DFT results

Ce7Ni2O16 (I4/mmm) / r2SCAN+U / net moment: 0.00 μB/atom